optB88-vdW run on Nb2AuC in R-3m, rhombohedral finished: density of states within about 0.2 eV of the Fermi level = 0.524 states/eV per atom, mean Fermi velocity = 4.527 10⁵ m/s
optB88-vdW run on CuZn2Al in Pmm2, orthorhombic finished: density of states within about 0.2 eV of the Fermi level = 0.270 states/eV per atom, mean Fermi velocity = 8.927 10⁵ m/s
rev-vdW-DF2 run on ScTiB4 in P6/mmm, hexagonal finished: density of states within about 0.2 eV of the Fermi level = 0.259 states/eV per atom
PBEsol run on CuHf2As3 in P-4m2, on the lattice of CuHf2Sb3 finished: density of states within about 0.2 eV of the Fermi level = 0.436 states/eV per atom
r2SCAN run on YTaSbO in P4/nmm, tetragonal finished: density of states within about 0.2 eV of the Fermi level = 0.592 states/eV per atom
SOGGA run on Au2InPd2Sb in P-4m2 finished: density of states within about 0.2 eV of the Fermi level = 0.540 states/eV per atom
optB88-vdW run on Y3Ru2Ni in P4/mmm, tetragonal, (110) in-plane biaxial strain of +2% finished: density of states within about 0.2 eV of the Fermi level = 0.463 states/eV per atom
HSE06 run on Y4BiP2Se in P2/m finished: density of states within about 0.2 eV of the Fermi level = 0.233 states/eV per atom
HSE06 run on CoNiCd2 in P4/mmm finished: density of states within about 0.2 eV of the Fermi level = 0.395 states/eV per atom, mean Fermi velocity = 4.904 10⁵ m/s, shear modulus (Hill average) = 58.77 GPa, Young's modulus (Hill average) = 152.3 GPa, elastic constant C11 = 219.8 GPa, elastic constant C12 = 46.22 GPa
r2SCAN+D3(BJ) run on Zn3STe2 in P-3m1 finished: density of states within about 0.2 eV of the Fermi level = 0.303 states/eV per atom
r2SCAN run on AuZn2Al in I-4m2, tetragonal, in the CuZn2Al lattice finished: density of states within about 0.2 eV of the Fermi level = 0.302 states/eV per atom, mean Fermi velocity = 9.830 10⁵ m/s, Drude plasma energy (mean over directions) = 8.407 eV, Drude plasma energy (in the basal plane) = 8.535 eV, Drude plasma energy (along c) = 8.143 eV, resistivity times mean free path, ρλ (mean over directions) = 8.561 10⁻¹⁶ Ω m²
r2SCAN+rVV10 run on Re3Se4Te2 in P-3m1, trigonal finished: density of states within about 0.2 eV of the Fermi level = 0.730 states/eV per atom
r2SCAN run on Ru7Ir in Cmm2, orthorhombic finished: density of states within about 0.2 eV of the Fermi level = 0.753 states/eV per atom
HSE03 run on Mg4CuGa in I422, tetragonal, (100) in-plane biaxial strain of -1.5% finished: density of states within about 0.2 eV of the Fermi level = 0.370 states/eV per atom, mean in-plane stress, positive in tension = -0.320 GPa
MS-PBEl run on TaWMoAs3 in R3, rhombohedral, in the TaWMoP3 lattice finished: density of states within about 0.2 eV of the Fermi level = 0.475 states/eV per atom
rVV10 run on HfSnSe2Te2 in C2/m, +2% biaxial strain in the (100) plane, other dimensions held finished: density of states within about 0.2 eV of the Fermi level = 0.495 states/eV per atom, energy relative to the unstrained cell = 6.792 meV/atom, mean in-plane stress, positive in tension = 1.719 GPa
HSE06 run on Ag2Cu3Al3 in R32, rhombohedral, in the Ag2Zn3Al3 lattice finished: density of states within about 0.2 eV of the Fermi level = 0.324 states/eV per atom
LAK run on cubic BaFeO3, (111) in-plane biaxial strain of +1.2% finished: density of states within about 0.2 eV of the Fermi level = 0.232 states/eV per atom, spin polarisation near the Fermi level = 15.44 %, largest spin moment on one atom = 3.644 μB, energy relative to the unstrained cell = 3.115 meV/atom, mean in-plane stress, positive in tension = 3.737 GPa
LDA run on Ta3Ti3Ge2Si in P-62m finished: density of states within about 0.2 eV of the Fermi level = 0.786 states/eV per atom
r2SCAN run on Y2PtIn in P4/mmm, tetragonal finished: density of states within about 0.2 eV of the Fermi level = 0.555 states/eV per atom, Drude plasma energy (mean over directions) = 4.522 eV, Drude plasma energy (in the basal plane) = 4.762 eV, Drude plasma energy (along c) = 4.000 eV, resistivity times mean free path, ρλ (mean over directions) = 15.00 10⁻¹⁶ Ω m², resistivity times mean free path, ρλ (in the basal plane) = 13.60 10⁻¹⁶ Ω m²
HSE06 run on NbTa2C2 in R-3m, rhombohedral finished: density of states within about 0.2 eV of the Fermi level = 0.235 states/eV per atom
r2SCAN+SOC run on Ga3In2Bi5 in I-4m2 finished: density of states within about 0.2 eV of the Fermi level = 0.116 states/eV per atom
rVV10 run on PtNbSe4 in P2/m, monoclinic, in the ZrNbSe4 lattice finished: density of states within about 0.2 eV of the Fermi level = 0.599 states/eV per atom
HSEsol run on Ni2AgCuIn2 in P3m1 finished: density of states within about 0.2 eV of the Fermi level = 0.327 states/eV per atom
HSE06 run on RuAu in P-3m1, trigonal finished: density of states within about 0.2 eV of the Fermi level = 0.524 states/eV per atom, mean Fermi velocity = 6.906 10⁵ m/s, shear modulus (Hill average) = 66.76 GPa, Young's modulus (Hill average) = 180.5 GPa, elastic constant C11 = 411.5 GPa, elastic constant C12 = 171.5 GPa
rSCAN run on SrZn2In in F-43m, on the lattice of SrMg2In finished: density of states within about 0.2 eV of the Fermi level = 0.464 states/eV per atom
r2SCAN run on NbPdGe in P-6m2 finished: density of states within about 0.2 eV of the Fermi level = 0.695 states/eV per atom, Drude plasma energy (mean over directions) = 4.223 eV, Drude plasma energy (in the basal plane) = 4.036 eV, Drude plasma energy (along c) = 4.573 eV, resistivity times mean free path, ρλ (mean over directions) = 11.48 10⁻¹⁶ Ω m², resistivity times mean free path, ρλ (in the basal plane) = 12.76 10⁻¹⁶ Ω m²
r2SCAN run on Sr2BaCd in P4mm, tetragonal finished: density of states within about 0.2 eV of the Fermi level = 1.010 states/eV per atom, mean Fermi velocity = 3.074 10⁵ m/s
r2SCAN run on Sn3Ge2C in I-4m2, +2% uniaxial strain along [001], other dimensions held finished: density of states within about 0.2 eV of the Fermi level = 0.116 states/eV per atom, energy relative to the unstrained cell = 3.225 meV/atom, uniaxial stress, positive in tension = 2.102 GPa
LDA run on Ta2CrIr in P4/mmm, tetragonal finished: density of states within about 0.2 eV of the Fermi level = 0.648 states/eV per atom, mean Fermi velocity = 3.980 10⁵ m/s
LDA run on BaCu2As2 in P4/nmm, tetragonal, strained +2.4% in shear between [001] and [100] finished: density of states within about 0.2 eV of the Fermi level = 0.368 states/eV per atom, energy relative to the unstrained cell = 2.327 meV/atom, shear stress = 1.617 GPa
r2SCAN run on ZrGaZn2 in I4/mmm, tetragonal finished: density of states within about 0.2 eV of the Fermi level = 0.526 states/eV per atom, mean Fermi velocity = 5.807 10⁵ m/s